{"formula": "Cs₂AgVSe₄", "sg": "#72", "xc": "r2SCAN+rVV10", "volume [Å3/atom]": 31.7}